Simulation summary

Mn diffusion along the Σ19 (331)[1-10] symmetric tilt grain boundary in fcc Cu
functional: PBEsol
remark: the same calculation in r2SCAN missed its lab check
migration energy of the Mn–vacancy pair on Cu sites along [1-10]: 0.71 eV
migration energy of the Mn–vacancy pair on Cu sites along [11-6]: 0.95 eV
manganese interstitial or interstitialcy migration barrier in the [1-10] direction: 0.75 eV
manganese interstitial or interstitialcy migration barrier in the [11-6] direction: 1.00 eV